scalar-relativistic MP2 predicts that an isolated pair of neutral Zn and Pd atoms (lowest electronic state found, relative to the separate atoms) (remark: not checked against measurements) has an interaction energy (0.6 Å apart) of 1095.9 eV, an interaction energy (0.7 Å apart) of 614.5 eV, an interaction energy (0.8 Å apart) of 368.5 eV, an interaction energy (0.9 Å apart) of 229.7 eV, an interaction energy (1 Å apart) of 145.4 eV and an interaction energy (1.1 Å apart) of 92.66 eV.
scalar-relativistic CCSD(T) predicts that the isolated neutral V–I diatomic system (ΔE = E_pair − ΣE_atom, lowest electronic state identified) (remark: not checked against measurements) has an interaction energy (1.5 Å apart) of 22.92 eV, an interaction energy (1.6 Å apart) of 14.53 eV, an interaction energy (1.8 Å apart) of 4.786 eV and an interaction energy (2 Å apart) of 0.170 eV.
scalar-relativistic r2SCAN predicts that the isolated neutral Al–In diatomic system (ΔE = E_pair − ΣE_atom, lowest electronic state identified) (remark: not checked against measurements) has an interaction energy (1.1 Å apart) of 68.22 eV, an interaction energy (1.2 Å apart) of 44.74 eV, an interaction energy (1.3 Å apart) of 29.94 eV, an interaction energy (1.4 Å apart) of 20.26 eV, an interaction energy (1.5 Å apart) of 13.69 eV and an interaction energy (1.6 Å apart) of 9.102 eV.
scalar-relativistic CCSD(T) gives an isolated pair of neutral Na and Co atoms (lowest electronic state found, relative to the separate atoms) (remark: not checked against measurements) an interaction energy (1.1 Å apart) of 30.13 eV, an interaction energy (1.2 Å apart) of 19.08 eV, an interaction energy (1.3 Å apart) of 12.43 eV, an interaction energy (1.4 Å apart) of 7.960 eV, an interaction energy (1.5 Å apart) of 5.148 eV and an interaction energy (1.6 Å apart) of 3.314 eV.
scalar-relativistic PBE0 gives an isolated pair of neutral Sc and Bi atoms (lowest electronic state found, relative to the separate atoms) (remark: not checked against measurements) an interaction energy (0.3 Å apart) of 9833.4 eV, an interaction energy (0.35 Å apart) of 6603.2 eV, an interaction energy (0.4 Å apart) of 4542.3 eV, an interaction energy (0.45 Å apart) of 3221.6 eV, an interaction energy (0.5 Å apart) of 2355.7 eV and an interaction energy (0.6 Å apart) of 1329.3 eV.
scalar-relativistic LDA gives an isolated neutral B–B atom pair (ΔE = E_pair − ΣE_atom, lowest electronic state identified) (remark: not checked against measurements) an interaction energy (0.6 Å apart) of 49.92 eV, an interaction energy (0.7 Å apart) of 32.49 eV, an interaction energy (0.8 Å apart) of 20.73 eV, an interaction energy (0.9 Å apart) of 12.29 eV, an interaction energy (1 Å apart) of 6.541 eV and an interaction energy (1.1 Å apart) of 1.822 eV.
scalar-relativistic CCSD(T) predicts that the isolated neutral Ni–Cu diatomic system (ΔE = E_pair − ΣE_atom, lowest electronic state identified) (remark: not checked against measurements) has an interaction energy (1.5 Å apart) of 5.861 eV, an interaction energy (1.6 Å apart) of 2.900 eV, an interaction energy (1.8 Å apart) of -0.169 eV and an interaction energy (2 Å apart) of -1.440 eV.
scalar-relativistic r2SCAN predicts that the isolated neutral Rh–Ta diatomic system (ΔE = E_pair − ΣE_atom, lowest electronic state identified) (remark: not checked against measurements) has an interaction energy (0.8 Å apart) of 633.9 eV, an interaction energy (0.9 Å apart) of 370.3 eV and an interaction energy (1 Å apart) of 219.0 eV.
scalar-relativistic CCSD(T) gives the isolated neutral Ga–Cd diatomic system (ΔE = E_pair − ΣE_atom, lowest electronic state identified) (remark: not checked against measurements) an interaction energy (1.4 Å apart) of 28.48 eV, an interaction energy (1.5 Å apart) of 18.70 eV, an interaction energy (1.6 Å apart) of 12.31 eV, an interaction energy (1.8 Å apart) of 5.346 eV, an interaction energy (2 Å apart) of 2.201 eV and an interaction energy (2.2 Å apart) of 0.761 eV.
scalar-relativistic LDA gives the isolated neutral Br–Xe diatomic system (ΔE = E_pair − ΣE_atom, lowest electronic state identified) (remark: not checked against measurements) an interaction energy (0.3 Å apart) of 10981.7 eV, an interaction energy (0.35 Å apart) of 7492.7 eV, an interaction energy (0.4 Å apart) of 5188.5 eV, an interaction energy (0.45 Å apart) of 3669.6 eV, an interaction energy (0.5 Å apart) of 2690.1 eV and an interaction energy (0.6 Å apart) of 1554.5 eV.
scalar-relativistic CCSD(T) gives the isolated neutral Li–Si diatomic system (ΔE = E_pair − ΣE_atom, lowest electronic state identified) (remark: not checked against measurements) an interaction energy (0.05 Å apart) of 8691.9 eV, an interaction energy (0.07 Å apart) of 5573.8 eV, an interaction energy (0.1 Å apart) of 3339.7 eV, an interaction energy (0.125 Å apart) of 2353.5 eV, an interaction energy (0.15 Å apart) of 1735.8 eV and an interaction energy (0.2 Å apart) of 1044.5 eV.
scalar-relativistic CCSD(T) gives an isolated pair of neutral In and Pt atoms (lowest electronic state found, relative to the separate atoms) (remark: not checked against measurements) an interaction energy (0.9 Å apart) of 482.3 eV and an interaction energy (1 Å apart) of 306.0 eV.
scalar-relativistic ωB97M-V predicts that an isolated pair of neutral Cl and Cd atoms (lowest electronic state found, relative to the separate atoms) (remark: not checked against measurements) has an interaction energy (0.7 Å apart) of 521.4 eV, an interaction energy (0.8 Å apart) of 310.1 eV, an interaction energy (0.9 Å apart) of 189.6 eV, an interaction energy (1 Å apart) of 120.1 eV, an interaction energy (1.1 Å apart) of 78.34 eV and an interaction energy (1.2 Å apart) of 51.80 eV.
scalar-relativistic Hartree-Fock predicts that the isolated neutral In–Hf diatomic system (ΔE = E_pair − ΣE_atom, lowest electronic state identified) (remark: not checked against measurements; lacks spin-orbit coupling, which matters here) has an interaction energy (1.1 Å apart) of 172.5 eV, an interaction energy (1.2 Å apart) of 114.4 eV, an interaction energy (1.3 Å apart) of 77.01 eV, an interaction energy (1.4 Å apart) of 52.54 eV, an interaction energy (1.5 Å apart) of 36.32 eV and an interaction energy (1.6 Å apart) of 25.43 eV.
scalar-relativistic r2SCAN gives an isolated pair of neutral I and Au atoms (lowest electronic state found, relative to the separate atoms) (remark: not checked against measurements) an interaction energy (0.9 Å apart) of 549.8 eV, an interaction energy (1 Å apart) of 347.9 eV, an interaction energy (1.1 Å apart) of 220.5 eV, an interaction energy (1.2 Å apart) of 140.1 eV, an interaction energy (1.3 Å apart) of 89.19 eV and an interaction energy (1.4 Å apart) of 56.67 eV.
scalar-relativistic PBE0 predicts that the isolated neutral Al–Tl diatomic system (ΔE = E_pair − ΣE_atom, lowest electronic state identified) (remark: not checked against measurements; lacks spin-orbit coupling, which matters here) has an interaction energy (1.6 Å apart) of 10.76 eV, an interaction energy (1.8 Å apart) of 4.217 eV, an interaction energy (2 Å apart) of 1.053 eV, an interaction energy (2.2 Å apart) of -0.424 eV and an interaction energy (2.4 Å apart) of -1.038 eV.
scalar-relativistic r2SCAN gives the isolated neutral S–Ge diatomic system (ΔE = E_pair − ΣE_atom, lowest electronic state identified) (remark: not checked against measurements) an interaction energy (1.1 Å apart) of 49.88 eV, an interaction energy (1.2 Å apart) of 30.73 eV, an interaction energy (1.3 Å apart) of 17.51 eV, an interaction energy (1.4 Å apart) of 8.523 eV, an interaction energy (1.5 Å apart) of 2.573 eV and an interaction energy (1.6 Å apart) of -1.242 eV.
scalar-relativistic LDA gives the isolated neutral Zn–Sn diatomic system (ΔE = E_pair − ΣE_atom, lowest electronic state identified) (remark: not checked against measurements) an interaction energy (0.3 Å apart) of 9221.7 eV, an interaction energy (0.35 Å apart) of 6179.8 eV, an interaction energy (0.4 Å apart) of 4333.9 eV, an interaction energy (0.45 Å apart) of 3098.3 eV, an interaction energy (0.5 Å apart) of 2202.5 eV and an interaction energy (0.6 Å apart) of 1183.0 eV.
scalar-relativistic PBE0 predicts that the isolated neutral F–Ca diatomic system (ΔE = E_pair − ΣE_atom, lowest electronic state identified) (remark: not checked against measurements) has an interaction energy (0.9 Å apart) of 49.40 eV, an interaction energy (1 Å apart) of 30.28 eV, an interaction energy (1.1 Å apart) of 18.33 eV, an interaction energy (1.2 Å apart) of 10.15 eV, an interaction energy (1.3 Å apart) of 4.350 eV and an interaction energy (1.4 Å apart) of 0.328 eV.
scalar-relativistic PBE0 predicts that the isolated neutral Cl–Y diatomic system (ΔE = E_pair − ΣE_atom, lowest electronic state identified) (remark: not checked against measurements) has an interaction energy (1.8 Å apart) of -0.084 eV, an interaction energy (2 Å apart) of -3.599 eV and an interaction energy (2.2 Å apart) of -4.941 eV.
scalar-relativistic r2SCAN gives the isolated neutral Be–Nb diatomic system (ΔE = E_pair − ΣE_atom, lowest electronic state identified) (remark: not checked against measurements) an interaction energy (0.1 Å apart) of 11191.3 eV, an interaction energy (0.125 Å apart) of 7714.6 eV, an interaction energy (0.15 Å apart) of 5574.0 eV, an interaction energy (0.2 Å apart) of 3246.3 eV, an interaction energy (0.25 Å apart) of 2107.3 eV and an interaction energy (0.3 Å apart) of 1445.2 eV.
scalar-relativistic MP2 predicts that an isolated neutral F–F atom pair (ΔE = E_pair − ΣE_atom, lowest electronic state identified) (remark: not checked against measurements; less sure, as one determinant describes the pair poorly) has an interaction energy (0.45 Å apart) of 295.8 eV.
scalar-relativistic LDA gives the isolated neutral Te–La diatomic system (ΔE = E_pair − ΣE_atom, lowest electronic state identified) (remark: not checked against measurements) an interaction energy (0.8 Å apart) of 773.5 eV, an interaction energy (0.9 Å apart) of 494.3 eV, an interaction energy (1 Å apart) of 321.4 eV, an interaction energy (1.1 Å apart) of 216.0 eV, an interaction energy (1.2 Å apart) of 148.8 eV and an interaction energy (1.3 Å apart) of 103.6 eV.
scalar-relativistic LDA predicts that the isolated neutral Y–Nb diatomic system (ΔE = E_pair − ΣE_atom, lowest electronic state identified) (remark: not checked against measurements) has an interaction energy (1.4 Å apart) of 28.23 eV, an interaction energy (1.5 Å apart) of 15.83 eV, an interaction energy (1.6 Å apart) of 7.846 eV, an interaction energy (1.8 Å apart) of -0.160 eV, an interaction energy (2 Å apart) of -2.691 eV and an interaction energy (2.2 Å apart) of -3.445 eV.
scalar-relativistic MP2 predicts that the isolated neutral Mg–Hf diatomic system (ΔE = E_pair − ΣE_atom, lowest electronic state identified) (remark: not checked against measurements; lacks spin-orbit coupling, which matters here) has an interaction energy (0.9 Å apart) of 157.3 eV, an interaction energy (1 Å apart) of 106.1 eV, an interaction energy (1.1 Å apart) of 70.89 eV, an interaction energy (1.2 Å apart) of 47.79 eV, an interaction energy (1.3 Å apart) of 32.65 eV and an interaction energy (1.4 Å apart) of 22.43 eV.
scalar-relativistic Hartree-Fock predicts that an isolated pair of neutral Kr and Os atoms (lowest electronic state found, relative to the separate atoms) (remark: not checked against measurements) has an interaction energy (0.35 Å apart) of 9316.8 eV, an interaction energy (0.4 Å apart) of 6401.7 eV, an interaction energy (0.45 Å apart) of 4519.3 eV, an interaction energy (0.5 Å apart) of 3221.6 eV, an interaction energy (0.6 Å apart) of 1690.9 eV and an interaction energy (0.7 Å apart) of 961.6 eV.
scalar-relativistic LDA gives the isolated neutral Y–Xe diatomic system (ΔE = E_pair − ΣE_atom, lowest electronic state identified) (remark: not checked against measurements) an interaction energy (2.4 Å apart) of 1.659 eV, an interaction energy (2.6 Å apart) of 0.659 eV, an interaction energy (2.8 Å apart) of 0.208 eV, an interaction energy (3 Å apart) of 0.013 eV, an interaction energy (3.25 Å apart) of -0.078 eV and an interaction energy (3.5 Å apart) of -0.105 eV.
scalar-relativistic Hartree-Fock predicts that an isolated pair of neutral Xe and Pb atoms (lowest electronic state found, relative to the separate atoms) (remark: not checked against measurements; lacks spin-orbit coupling, which matters here) has an interaction energy (2 Å apart) of 11.51 eV, an interaction energy (2.2 Å apart) of 6.105 eV, an interaction energy (2.4 Å apart) of 3.238 eV, an interaction energy (2.6 Å apart) of 1.708 eV, an interaction energy (2.8 Å apart) of 0.890 eV and an interaction energy (3 Å apart) of 0.457 eV.
scalar-relativistic ωB97M-V predicts that the isolated neutral Al–Pb diatomic system (ΔE = E_pair − ΣE_atom, lowest electronic state identified) (remark: not checked against measurements) has an interaction energy (0.25 Å apart) of 9995.3 eV, an interaction energy (0.3 Å apart) of 6427.6 eV, an interaction energy (0.35 Å apart) of 4345.3 eV, an interaction energy (0.4 Å apart) of 3041.5 eV, an interaction energy (0.45 Å apart) of 2174.7 eV and an interaction energy (0.5 Å apart) of 1584.2 eV.
scalar-relativistic ωB97M-V predicts that the isolated neutral Y–Sn diatomic system (ΔE = E_pair − ΣE_atom, lowest electronic state identified) (remark: not checked against measurements) has an interaction energy (1.3 Å apart) of 72.50 eV, an interaction energy (1.4 Å apart) of 49.73 eV, an interaction energy (1.5 Å apart) of 33.87 eV, an interaction energy (1.6 Å apart) of 22.84 eV, an interaction energy (1.8 Å apart) of 9.974 eV and an interaction energy (2 Å apart) of 3.781 eV.
scalar-relativistic PBE0 gives the isolated neutral Mn–As diatomic system (ΔE = E_pair − ΣE_atom, lowest electronic state identified) (remark: not checked against measurements) an interaction energy (2 Å apart) of -0.707 eV and an interaction energy (2.2 Å apart) of -1.267 eV.
scalar-relativistic ωB97M-V gives the isolated neutral As–W diatomic system (ΔE = E_pair − ΣE_atom, lowest electronic state identified) (remark: not checked against measurements) an interaction energy (0.8 Å apart) of 488.1 eV and an interaction energy (0.9 Å apart) of 298.4 eV.